First-principles data

At the r2SCAN+rVV10 shifted to the HSE06 gap level, monoclinic silver rhenium chloride Ag₃ReCl₇ (Cm) shows a refractive index extrapolated to infinite wavelength of 2.05, an ε_inf of 4.20, an index of refraction n for 589 nm light of 2.15, an optical anisotropy Δn in the long-wavelength limit of 0.086, a birefringence at 589 nm of 0.098 and a reciprocal dispersive power of 9.5.

According to r2SCAN+U+rVV10 shifted to the HSE06 gap, monoclinic indium chromium chloride InCrCl₄ (C2/c) has a refractive index extrapolated to infinite wavelength of 2.06, an ε_inf of 4.25, an index of refraction n for 589 nm light of 2.20, an optical anisotropy Δn in the long-wavelength limit of 0.015, a birefringence at 589 nm of 0.058 and a lowest photon energy with direct absorption coefficient α_dir ≥ 1 μm⁻¹ of 2.34 eV.

At the r2SCAN+rVV10 shifted to the HSE06 gap level, rhombohedral ordered Ba₀.₅Sr₀.₅S (R3m) shows a refractive index extrapolated to infinite wavelength of 2.10, an ε_inf of 4.43, an index of refraction n for 589 nm light of 2.19, an optical anisotropy Δn in the long-wavelength limit of 0.052, a birefringence at 589 nm of 0.065 and a reciprocal dispersive power of 18.

According to r2SCAN+rVV10 shifted to the HSE06 gap, PbZnSn2Cl8 (P-1) has a refractive index extrapolated to infinite wavelength of 2.14, an ε_inf of 4.57, an index of refraction n for 589 nm light of 2.23, an optical anisotropy Δn in the long-wavelength limit of 0.121, a birefringence at 589 nm of 0.148 and a reciprocal dispersive power of 17.

At the r2SCAN shifted to the HSE06 gap level, monoclinic sodium bismuth indium oxide Na₄BiInO₆ (C2) shows a refractive index extrapolated to infinite wavelength of 1.89, an ε_inf of 3.56, an index of refraction n for 589 nm light of 1.95, an optical anisotropy Δn in the long-wavelength limit of 0.053, a birefringence at 589 nm of 0.059 and a reciprocal dispersive power of 17.

According to r2SCAN shifted to the HSE06 gap, CaPdO(AsO4) (P-1) has a refractive index extrapolated to infinite wavelength of 2.76, an ε_inf of 7.60, an index of refraction n for 589 nm light of 2.06, an optical anisotropy Δn in the long-wavelength limit of 1.478, a birefringence at 589 nm of 0.858 and a lowest photon energy with direct absorption coefficient α_dir ≥ 1 μm⁻¹ of 1.19 eV.

At the r2SCAN+rVV10 shifted to the HSE06 gap level, monoclinic Np₂RbSbS₈ (Cm) shows a refractive index extrapolated to infinite wavelength of 2.47, an ε_inf of 6.08, an index of refraction n for 589 nm light of 2.71, an optical anisotropy Δn in the long-wavelength limit of 0.356, a birefringence at 589 nm of 0.511 and a lowest photon energy with direct absorption coefficient α_dir ≥ 1 μm⁻¹ of 2.27 eV.

At the r2SCAN shifted to the HSE06 gap level, monoclinic TbCsP₄O₁₂ (P2₁) shows a refractive index extrapolated to infinite wavelength of 1.58, an ε_inf of 2.48, an index of refraction n for 589 nm light of 1.59, an optical anisotropy Δn in the long-wavelength limit of 0.007, a birefringence at 589 nm of 0.007 and a reciprocal dispersive power of 77.

At the r2SCAN+U shifted to the HSE06 gap level, FeLiSi₂O₆ clinopyroxene (P2₁/c) shows a refractive index extrapolated to infinite wavelength of 1.76, an ε_inf of 3.08, an index of refraction n for 589 nm light of 1.79, an optical anisotropy Δn in the long-wavelength limit of 0.026, a birefringence at 589 nm of 0.034 and a reciprocal dispersive power of 31.

According to r2SCAN+U+rVV10 shifted to the HSE06 gap, trigonal NiTlAsBr₆ (P312) has a refractive index extrapolated to infinite wavelength of 2.25, an ε_inf of 5.06, an index of refraction n for 589 nm light of 2.40, an optical anisotropy Δn in the long-wavelength limit of 0.010, a birefringence at 589 nm of 0.010 and a reciprocal dispersive power of 11.

According to r2SCAN+U shifted to the HSE06 gap, monoclinic cesium nickel palladium fluoride CsNiPdF₆ (C2) has a refractive index extrapolated to infinite wavelength of 1.56, an ε_inf of 2.43, an index of refraction n for 589 nm light of 1.59, an optical anisotropy Δn in the long-wavelength limit of 0.072, a birefringence at 589 nm of 0.084 and a reciprocal dispersive power of 20.

According to r2SCAN shifted to the HSE06 gap, orthorhombic bismuth protactinium molybdenum oxide Bi₂PaMoO₈ (Cmmm) has a refractive index extrapolated to infinite wavelength of 2.41, an ε_inf of 5.79, an index of refraction n for 589 nm light of 2.64, an optical anisotropy Δn in the long-wavelength limit of 0.227, a birefringence at 589 nm of 0.224 and a lowest photon energy with direct absorption coefficient α_dir ≥ 1 μm⁻¹ of 2.30 eV.

According to r2SCAN shifted to the HSE06 gap, monoclinic cesium potassium thallium fluoride Cs₂KTl₃F₆ (C2/m) has a refractive index extrapolated to infinite wavelength of 1.74, an ε_inf of 3.02, an index of refraction n for 589 nm light of 1.78, an optical anisotropy Δn in the long-wavelength limit of 0.018, a birefringence at 589 nm of 0.024 and a reciprocal dispersive power of 28.

According to r2SCAN shifted to the HSE06 gap, trigonal cesium lithium aluminum hydride Cs₂LiAlH₆ (P-3m1) has a refractive index extrapolated to infinite wavelength of 1.78, an ε_inf of 3.15, an index of refraction n for 589 nm light of 1.82, an optical anisotropy Δn in the long-wavelength limit of 0.004, a birefringence at 589 nm of 0.004 and a reciprocal dispersive power of 25.

At the r2SCAN+rVV10 shifted to the HSE06 gap level, triclinic C₅H₁₁N₂O₅P (P-1) shows a refractive index extrapolated to infinite wavelength of 1.66, an ε_inf of 2.75, an index of refraction n for 589 nm light of 1.69, an optical anisotropy Δn in the long-wavelength limit of 0.331, a birefringence at 589 nm of 0.379 and a reciprocal dispersive power of 27.

According to r2SCAN+rVV10 shifted to the HSE06 gap, tetragonal zinc gallium telluride ZnGa₂Te₄ (P-42m) has a refractive index extrapolated to infinite wavelength of 3.00, an ε_inf of 9.01, an index of refraction n for 589 nm light of 3.48, an optical anisotropy Δn in the long-wavelength limit of 0.042, a birefringence at 589 nm of 0.043 and a lowest photon energy with direct absorption coefficient α_dir ≥ 1 μm⁻¹ of 1.59 eV.

At the r2SCAN+rVV10 shifted to the HSE06 gap level, monoclinic NaK₂BP₂ (C2/m) shows a refractive index extrapolated to infinite wavelength of 2.18, an ε_inf of 4.74, an index of refraction n for 589 nm light of 2.41, an optical anisotropy Δn in the long-wavelength limit of 0.423, a birefringence at 589 nm of 0.642 and a lowest photon energy with direct absorption coefficient α_dir ≥ 1 μm⁻¹ of 2.90 eV.

According to r2SCAN+rVV10 shifted to the HSE06 gap, WMo2Se4S2 (P3m1) has a refractive index extrapolated to infinite wavelength of 3.47, an ε_inf of 12.0, an index of refraction n for 589 nm light of 4.38, an optical anisotropy Δn in the long-wavelength limit of 0.763, a birefringence at 589 nm of 1.657 and a lowest photon energy with direct absorption coefficient α_dir ≥ 1 μm⁻¹ of 1.91 eV.

According to r2SCAN shifted to the HSE06 gap, tetragonal copper magnesium fluoride CuMgF₄ (I4/mcm) has a refractive index extrapolated to infinite wavelength of 1.49, an ε_inf of 2.22, an index of refraction n for 589 nm light of 1.50, an optical anisotropy Δn in the long-wavelength limit of 0.044, a birefringence at 589 nm of 0.048 and a reciprocal dispersive power of 77.

At the r2SCAN+rVV10 shifted to the HSE06 gap level, PtC4O2N2H10Cl2 (P-1) shows a refractive index extrapolated to infinite wavelength of 1.79, an ε_inf of 3.22, an index of refraction n for 589 nm light of 1.83, an optical anisotropy Δn in the long-wavelength limit of 0.190, a birefringence at 589 nm of 0.214 and a reciprocal dispersive power of 31.

According to r2SCAN+rVV10 shifted to the HSE06 gap, K2AcNpSe4 (P2/m) has a refractive index extrapolated to infinite wavelength of 2.25, an ε_inf of 5.06, an index of refraction n for 589 nm light of 2.57, an optical anisotropy Δn in the long-wavelength limit of 0.231, a birefringence at 589 nm of 0.768 and a lowest photon energy with direct absorption coefficient α_dir ≥ 1 μm⁻¹ of 2.10 eV.

According to r2SCAN+U shifted to the HSE06 gap, orthorhombic tantalum vanadium oxide TaVO₄ (Cmmm) has a refractive index extrapolated to infinite wavelength of 2.24, an ε_inf of 5.03, an index of refraction n for 589 nm light of 2.34, an optical anisotropy Δn in the long-wavelength limit of 0.257, a birefringence at 589 nm of 0.308 and a lowest photon energy with direct absorption coefficient α_dir ≥ 1 μm⁻¹ of 2.93 eV.

At the r2SCAN shifted to the HSE06 gap level, NaMgAlH6 (P42nm) shows a refractive index extrapolated to infinite wavelength of 1.83, an ε_inf of 3.36, an index of refraction n for 589 nm light of 1.88, an optical anisotropy Δn in the long-wavelength limit of 0.017, a birefringence at 589 nm of 0.017 and a reciprocal dispersive power of 23.

At the r2SCAN shifted to the HSE06 gap level, tetragonal sodium silver europium fluoride NaAg₂EuF₈ (I422) shows a refractive index extrapolated to infinite wavelength of 1.64, an ε_inf of 2.70, an index of refraction n for 589 nm light of 1.68, an optical anisotropy Δn in the long-wavelength limit of 0.084, a birefringence at 589 nm of 0.101 and a reciprocal dispersive power of 17.

According to r2SCAN shifted to the HSE06 gap, cubic radium cadmium tungsten oxide Ra₂CdWO₆ (Fm-3m) has a refractive index extrapolated to infinite wavelength of 2.11, an ε_inf of 4.45, an index of refraction n for 589 nm light of 2.16, a reciprocal dispersive power of 29, a lowest photon energy with direct absorption coefficient α_dir ≥ 1 μm⁻¹ of 4.87 eV and a calculated absorption onset energy minus bandgap of 0.28 eV.

At the r2SCAN+rVV10 shifted to the HSE06 gap level, monoclinic rubidium cerium praseodymium sulfide Rb₃CePr₂S₆ (C2/m) shows a refractive index extrapolated to infinite wavelength of 2.00, an ε_inf of 4.00, an index of refraction n for 589 nm light of 2.05, an optical anisotropy Δn in the long-wavelength limit of 0.088, a birefringence at 589 nm of 0.102 and a reciprocal dispersive power of 25.

At the r2SCAN+rVV10 shifted to the HSE06 gap level, monoclinic C₁₀H₂₄Cl₂GeP₂ (C2/c) shows a refractive index extrapolated to infinite wavelength of 1.79, an ε_inf of 3.21, an index of refraction n for 589 nm light of 1.83, an optical anisotropy Δn in the long-wavelength limit of 0.062, a birefringence at 589 nm of 0.071 and a reciprocal dispersive power of 30.

At the r2SCAN shifted to the HSE06 gap level, monoclinic VMgCaO₄F (C2/c) shows a refractive index extrapolated to infinite wavelength of 1.85, an ε_inf of 3.42, an index of refraction n for 589 nm light of 1.89, an optical anisotropy Δn in the long-wavelength limit of 0.049, a birefringence at 589 nm of 0.051 and a reciprocal dispersive power of 33.

At the r2SCAN+rVV10 shifted to the HSE06 gap level, monoclinic CrSbSe₃ (P2₁/m) shows a refractive index extrapolated to infinite wavelength of 3.86, an ε_inf of 14.9, an index of refraction n for 589 nm light of 3.94, an optical anisotropy Δn in the long-wavelength limit of 0.630, a birefringence at 589 nm of 0.465 and a lowest photon energy with direct absorption coefficient α_dir ≥ 1 μm⁻¹ of 0.70 eV.

According to r2SCAN+rVV10 shifted to the HSE06 gap, monoclinic Bi₂O₆C₄ (C2/m) has a refractive index extrapolated to infinite wavelength of 2.09, an ε_inf of 4.37, an index of refraction n for 589 nm light of 2.17, an optical anisotropy Δn in the long-wavelength limit of 0.344, a birefringence at 589 nm of 0.390 and a reciprocal dispersive power of 19.

According to r2SCAN+U shifted to the HSE06 gap, rhombohedral chromium molybdenum fluoride CrMoF₆ (R-3) has a refractive index extrapolated to infinite wavelength of 1.64, an ε_inf of 2.70, an index of refraction n for 589 nm light of 1.67, an optical anisotropy Δn in the long-wavelength limit of 0.018, a birefringence at 589 nm of 0.022 and a reciprocal dispersive power of 34.

At the r2SCAN+rVV10 shifted to the HSE06 gap level, monoclinic C₁₆H₈F₄N₂S₂ (P2₁/c) shows a refractive index extrapolated to infinite wavelength of 1.85, an ε_inf of 3.42, an index of refraction n for 589 nm light of 1.91, an optical anisotropy Δn in the long-wavelength limit of 0.123, a birefringence at 589 nm of 0.140 and a reciprocal dispersive power of 17.